First-principles data

We ran r2SCAN on Ba2CoNi4Ge4 [C2/m] (remark: the magnetic order is undecided) and found that its magnetization M is 0.2 Bohr magnetons per atom. When orthorhombic Sr₂CuF₆ [Cmce, No. 64] (start: HSE06) is calculated with G0W0@HSE06, the HSE06+G0W0 band gap is 6.68 eV, the smallest same-spin direct gap from G0W0 on top of HSE06 is 6.68 eV, the spin splitting of the conduction band edge (HSE06+G0W0) is 1.55 eV and the valence band edge spin splitting (HSE06+G0W0) is 0.44 eV.